Computed values

## the second transition state in the aqueous cleavage of the Si-P bond of SiH2(OH)-PH2 (a cluster model of phosphorus-doped silicon) by water (helped by H3PO4), 3 further explicit waters, etchant at 1 mol/L, associative path; at this point: Si-O forms
B3LYP-D4/C-PCM results
distance between the central Si and the leaving P: 2.330 Å
imaginary frequency magnitude: 54 cm-1
interatomic distance r(Si-O) for the developing bond: 3.143 Å
angle between the incoming and leaving groups at the reaction center: 176 deg

## intermediate in the aqueous oxidation of the Si-P bond of SiH2(OH)-PH2 (a cluster model of phosphorus-doped silicon) by H2O2 with NH3, 3 further explicit waters, etchant at 1 mol/L, its parts already together, multistep oxidation; at this point: adduct
B3LYP-D4/C-PCM results
distance between the central Si and the leaving P: 2.307 Å